| Compound | System | Theory | Remark | Bader atomic charge Q of the attacked indium centre [e] | QTAIM charge of the leaving O atom [e] | Bader charge on the attacking H atom of the molecule [e] | Partial charge (Bader) on the transferred H [e] |
|---|---|---|---|---|---|---|---|
| amorphous InGaZnO4 | reaction In-O + H2 → In-H + H-O of one molecule with one In-O bond, at one 2.19 Å bond picked as typical, with the attacked In bonded to 6 O, and the leaving O to 4 In at angles of 108°, 112° and 139° to the bond, in the product | r2SCAN+rVV10 | a learned potential made the glass; other bonds change too; reducing the cations instead may be far more favourable | 1.71 | -1.30 | -0.34 | 0.57 |